Computed values

Task: estimate the r2SCAN with spin-orbit coupling result for Ir2SnSb4Te in Pnnm (temperature: 900, doping: 20).
Answer: inertial (conductivity) effective mass at 900 K with 10²⁰ electrons/cm³ 0.83 m_0, peak thermoelectric power factor (PF) for electrons at 900 K with a constant relaxation time of 10 fs 20.1 μW/(cm K²), peak thermoelectric power factor (PF) for electrons along the most favorable axis at 900 K with a constant relaxation time of 10 fs 22.4 μW/(cm K²), hole conductivity effective mass m*c (p = 10²⁰ cm⁻³, T = 900 K) 0.37 m_0, maximum p-type power factor at 900 K (τ = 10 fs) 5.7 μW/(cm K²) and maximum p-type power factor along the best axis at 900 K (τ = 10 fs) 6.3 μW/(cm K²)